{"formula": "RhAl", "sg": "Pm-3m", "case": "Ru on Al's site at the antiphase boundary on (110), with a shift of 1/2[1-11], after sliding sideways from the ideal structure", "xc": "RPBE on r2SCAN geometries", "remark": "not checked against measurements", "segregation energy at the site closest to the fault plane (negative = bound) [eV]": -0.542}
{"formula": "Mo", "sg": "Im-3m", "case": "interstitial C at the coherent twin boundary on (112)", "xc": "RPBE on r2SCAN geometries", "remark": "not checked against measurements; may not be converged with the cell's size", "minimum segregation energy over the fault sites (E_seg < 0 when bound) [eV]": -1.201}
{"formula": "hexagonal aluminum nitride AlN", "sg": "P6_3mc", "case": "N-site Sb at the (11-20) prism-plane stacking fault, R = 1/2[1-101], q = 0", "xc": "PBEsol on r2SCAN geometries", "remark": "not checked against measurements", "segregation energy at the site closest to the fault plane (negative = bound) [eV]": -1.476}
{"formula": "Si/Ti-terminated (0001) face of Ti5Si3 with one fluorine atom substituted at a top-layer silicon site", "case": "F does not stay on-site when relaxed", "xc": "rev-vdW-DF2", "remark": "this method missed its lab check on pure metals; metastable, as the impurity lies over 1 eV lower away from the site; reference state: run without spin, though it may be magnetic", "E_segr from a like site at 5.1 Å depth to this site (negative if exothermic) [eV]": -2.16}
{"formula": "hexagonal tantalum silicide TaSi2", "sg": "P6_222", "case": "hafnium on the tantalum sublattice at the (0001) stacking fault, R = 1/6[2-1-10]", "xc": "r2SCAN", "remark": "not checked against measurements", "segregation energy at the site closest to the fault plane (negative = bound) [eV]": 0.019, "change in fault energy per 1% of sites, estimated for a dilute random solid solution [mJ/m²]": 2.6}
{"formula": "cubic Ru", "sg": "Fm-3m", "case": "fluorine interstitial at a coherent twin boundary (CTB) lying on (111)", "xc": "PBEsol on r2SCAN geometries", "remark": "not checked against measurements", "minimum segregation energy over the fault sites (E_seg < 0 when bound) [eV]": 0.007, "segregation energy at the lowest-energy site near the fault (negative = bound) [eV]": -0.050}
{"formula": "boron substituting for a single silicon atom 0.6 Å beneath the nickel-terminated (100) surface of delta-Ni2Si", "case": "indexed with b < a < c", "xc": "r2SCAN+rVV10 on rescaled rev-vdW-DF2 geometries", "remark": "the same calculation in rev-vdW-DF2 missed its lab check on pure metals", "E_segr from a like site at 3.5 Å depth to this site (negative if exothermic) [eV]": 0.27}
{"formula": "cubic Ge", "sg": "Fd-3m", "case": "B solute atom at an Ge lattice site, coherent TB on (111),, 0 charge state, its own carrier present, heavy-doping regime", "xc": "HSE06 on r2SCAN geometries (VASP)", "remark": "not checked against measurements; the cell has little or no gap", "segregation energy at the site closest to the fault plane (negative = bound) [eV]": 0.052, "segregation energy at the lowest-energy site near the fault (negative = bound) [eV]": -0.002}